Calculated properties

Pt8Si (I4/mmm) | r²SCAN | states at Fermi level with spin-orbit coupling: 0.97 per eV per atom | cohesive energy with spin-orbit coupling: 5.23 eV/atom
Na2RaSnS4 (I-42m) | r²SCAN+rVV10 | electron density of states mass: 0.35 m_e | effective density of conduction states at 300 K: 5.2e+18 per cm³ | distance to the next conduction band: 1.20 eV | hole mass: 1.4 m_e | hole density of states mass: 2.0 m_e | effective density of valence states at 300 K: 6.8e+19 per cm³
Ca3Au4Al4 (Immm) | r²SCAN | states at the Fermi level: 0.42 per eV per atom
TaNb2Mn8Al (P3m1) | r²SCAN | electrons per atom (filled shells, Ta 5d): 4.1 | band centre from the Fermi level (filled shells, Ta 5d): -2.20 eV | electrons per atom (filled shells, Nb 4d): 4.5 | band centre from the Fermi level (filled shells, Nb 4d): -2.19 eV | electrons per atom (filled shells, Mn 3d): 5.7 | band centre from the Fermi level (filled shells, Mn 3d): -2.78 eV
Ag2SnSiTe4 (Fmm2) | r²SCAN+rVV10 | electron mass (along a): 0.15 m_e | electron mass (along c): 0.30 m_e | electron mass (along b): 0.30 m_e
EuF3 (P-3m1) | r²SCAN | distance to the next valence band of its spin: 0.03 eV | distance to the valence top of the other spin: 1.68 eV
C11H14N2O4S (P2_1) | r²SCAN+rVV10 | electron mass (at 5° from a): 3.0 m_e | electron mass (along b): 9.6 m_e | electron mass (at 5° from the normal to the ab plane): 16 m_e
CuV3O8 (Cm) | r²SCAN | elastic constant (C44): 34.7 GPa | elastic constant (C55): 32.8 GPa | elastic constant (C66): 40.9 GPa | elastic constant (C15): 10.1 GPa | elastic constant (C25): -5.5 GPa | elastic constant (C35): 8.8 GPa
Sc6Mg5Tl (Cmmm) | r²SCAN | states at the Fermi level: 0.79 per eV per atom
ZnGeAsP (Cc) | HSE | computed least direct gap: 1.68 eV | computed band gap with spin-orbit coupling: 1.58 eV
Sr3Mg2Zn (P4/mmm) | r²SCAN | elastic constant (C11): 35.3 GPa | elastic constant (C12): 14.3 GPa | elastic constant (C13): 18.5 GPa | elastic constant (C33): 30.1 GPa | elastic constant (C44): 22.0 GPa | elastic constant (C66): 17.7 GPa
SrPdH3 (Pm-3m) | r²SCAN | permittivity at 633 nm (ε1): -3.2 | permittivity at 633 nm (ε2): 0.59